{"formula": "alpha-quartz SiO2", "sg": "P3221", "case": "F on O's site next to Zr on Si's site, charge -1, atom: F with 1 Zr at 1.99 Å and 1 O at 2.54 Å, part of the defect", "xc": "r2SCAN ΔSCF", "remark": "such values missed their lab check, which had only other elements", "F 1s core-level binding energy shift relative to substitutional F on the O site in charge state +1 [eV]": -7.53, "F 1s BE shift due to initial-state effects, relative to the F-on-O defect at q = +1 [eV]": -6.68, "final-state contribution to the F 1s core-level shift relative to F on the O site in charge state +1 [eV]": -0.85}
{"formula": "aluminium (Al)", "sg": "Fm-3m", "case": "vacancy-assisted diffusion of substitutional Si on Al sites, path: the lowest for long-range travel", "xc": "GGA-PBEsol", "remark": "a rival form or path lies close; this method missed its lab check", "lowest eigenvalue of the saddle-point elastic dipole tensor relative to the orientation-averaged ground state (positive for lattice expansion) [eV]": -0.1, "middle eigenvalue of ΔP = P_saddle − ⟨P_ground state⟩, with ⟨ ⟩ the average over orientations (positive for lattice expansion) [eV]": 0.6, "largest principal value of the saddle-point elastic dipole tensor relative to the orientationally averaged ground-state dipole tensor (positive for lattice expansion) [eV]": 4.2}
{"formula": "dissociative electron capture by gaseous ReO₃Br to give ReO₂Br + O⁻", "xc": "r2SCAN-D4//ωB97X-D3(BJ)", "remark": "not checked against measurements", "thermodynamic threshold energy at 0 K [eV]": 4.93}
{"formula": "platinum (Pt)", "sg": "Fm-3m", "case": "isolated [100] wire in vacuum, 0.44 nm in diameter,, 4 atoms per repeat, 300 K, current along the wire", "xc": "RPBE on rescaled PBEsol geometries", "remark": "not checked against measurements", "Sharvin conductance at a Fermi-level offset of -0.2 eV [G₀]": 2.31, "Sharvin conductance at a Fermi-level offset of -0.1 eV [G₀]": 3.16, "Sharvin conductance at a Fermi-level offset of +0.1 eV [G₀]": 4.00, "Sharvin conductance at a Fermi-level offset of +0.2 eV [G₀]": 4.00}